- YPtBi (R3m), neutral O interstitial, under -1.5% of biaxial strain in the (111) plane, 24-atom cell, from the pure elements: RPBE (remark: doubtful: it includes the strain energy of another functional's geometry) ΔEf -1.00 eV
- Hf1 O8 Si2 Zr1 (I-4m2, #119), neutral Si monovacancy (site 2 of 2), supercell size: 36 atoms, reference: pure elements: PBE+rVV10L (remark: doubtful: it includes the strain energy of another functional's geometry) ΔEf 14.87 eV
- C2 Si1 Ta1 (10-10) (P63mc, #186), 13.9 Å thin film: GGA-PBE density of states N(E) averaged over approximately EF ± 0.2 eV 0.317 states/eV per atom
- Ni2AsBi (P-6m2): GGA-PBE density of states N(E) averaged over approximately EF ± 0.2 eV 0.597 states/eV per atom, mean magnitude of the group velocity on the Fermi surface 5.612 10⁵ m/s
- Al2 As2 Ga1 P1 (010) (Cm, #8), 8.0 Å thin film: HSE06@PBE valence band maximum below the vacuum level 5.78 eV
- Cd2 S1 Se1 (P-4m2, #115): PBEsol+D3(BJ) volume 25.5 Å3/atom
- Ba2 La1 O6 Ta1 (R-3, #148), neutral O monovacancy, supercell size: 30 atoms, reference: pure elements: GGA-PBEsol ΔEf 6.44 eV
- GaAl5N4As2 (P3m1), Si substituting for N (site 1 of 4), 1 in 16: GGA-PBE unit cell dimension a 3.440 Å, lattice constant c 17.40 Å, ⟨d⟩ from the doped site to its 4 NNs 2.284 Å, lattice volume change on a per-atom basis 3.469 %
- SiHfO4 (P4/nbm), (100) surface, 5.0 Å film: r²SCAN valence band maximum below the vacuum level 7.79 eV
- wurtzite zinc selenide (10-10), 10.3 Å thin film: LDA surface energy 0.47 J/m^2 [experiment: ZnSe (F-43m): surface energy = 0.6 J/m² ((110) face, fracture energy, fracture experiments)]
- Zn2HfGeO6 (R3): LDA calculated Eg 2.86 eV
- In2 P1 Sb1 (P-4m2, #115): LDA volume 29.0 Å3/atom
- copper iodide (P3m1, #156), free-standing 2D crystal, 1 monolayer: HSE calculated Eg 3.37 eV [experiment: bulk CuI (sphalerite, F-43m): band gap = 2.95 eV (298 K, direct)]
- Pb1 S3 Sn4 Te2 (11-20) (R3m, #160), 6.5 Å thin film: GGA-PBE mean nearest-neighbor separation 2.697 Å, film thickness t from the outermost nuclear positions 4.481 Å, shortest interatomic distance d_min 2.425 Å
- N3 Ti2 Zr1 (110) (I4/mmm, #139), 8.7 Å thin film: MACE-MPA-0 (machine-learned potential) surface energy 1.26 J/m^2
- ilmenite-type LiNbO3 (R-3), Mg substituting for Li, 1 in 8: GGA-PBEsol net magnetic moment of the simulation cell (spin only) 0.997 Bohr magnetons, maximum local spin moment 0.060 Bohr magnetons
- Cs2 I3 Rb1 (I4/mmm, #139), neutral Rb antisite on the Cs site, supercell size: 30 atoms, reference: pure elements: LDA ΔEf 0.13 eV
- Al2 Co1 Pt1 (P4/mmm, #123): PET-OMat-S (machine-learned potential) volume 13.2 Å3/atom
- zinc-blende SiGe (F-43m): GGA-PBE volume 22.0 Å3/atom
- Fe3 Ni3 Pt2 (P-4m2, #115): MACE-MPA-0 (machine-learned potential) bulk elastic modulus 205 GPa
- Bi3 Sb1 Te6 (Cm, #8), free-standing 2D crystal, 1 monolayer: HSEsol calculated Eg 1.29 eV
- As1 Li1 Mn1 (100) (P4/nmm, #129), 3.8 Å thin film: LDA (remark: not the ground state) work function φ 3.60 eV
- MgCdS2 (R-3m), neutral Mg-on-Cd antisite, 28-atom cell: HSE calculated largest energy gap near the Fermi level 2.513 eV, calculated E_gap (HOMO-LUMO) 2.513 eV
- Ga1 N4 Sc3 (R-3m, #166), S-for-N substitution (next to 3 Ga and 3 Sc), 6.25% S doping: GGA-PBE unit cell dimension a 3.197 Å, lattice constant c 31.09 Å, ⟨d⟩ from the doped site to its 6 NNs 2.404 Å, lattice volume change on a per-atom basis 3.358 %
- S2 Se2 Sn1 Ti1 (Cm, #8), free-standing 2D crystal, 2-layer slab: rev-vdW-DF2 (remark: doubtful) work function φ 5.86 eV
- WSTe (P-3m1), sheet, 5 layers: GGA-PBE (remark: doubtful: the gap is so narrow that the bands may be inverted) electron effective mass 0.68 mₑ
- Ba2 O3 Pd1 (100) (Immm, #71), 7.7 Å thin film: GGA-PBEsol (remark: doubtful: it includes the strain energy of another functional's geometry) surface energy 1.05 J/m^2
- Bi1 Cl1 Mn1 S2 (C2/m, #12), neutral Bi antisite on the Mn site (next to 4 Cl and 2 S), 30 atoms per supercell: GGA-PBEsol calculated E_gap (HOMO-LUMO) 0.000 eV
- InBNSb (P3m1): PET-OMAD-S (machine-learned potential) elastic constant C44 23.05 GPa, ν (Hill average) 0.310, polycrystalline longitudinal sound velocity 4.875 km s⁻¹, polycrystalline shear wave velocity 2.559 km s⁻¹, Debye temperature (elastic) 331.1 K
- Co5 Ni1 Ru1 (Cm, #8): SevenNet-l3i5 (machine-learned potential) frequency of the lowest Γ-point optical mode (negative values denote imaginary frequencies) 104.0 cm-1
- zirconium monochloride, S-for-Cl substitution in a sheet, 5.56% S doping: GGA-PBEsol (remark: doubtful) work function φ 4.29 eV
- B2 CoAl (Pm-3m): PW91 (remark: doubtful) density of states N(E) averaged over approximately EF ± 0.4 eV 0.454 states/eV per atom